GeXe15N16H16O48F32 (Cm) / r2SCAN+D4 / formation energy: -0.58 eV per atom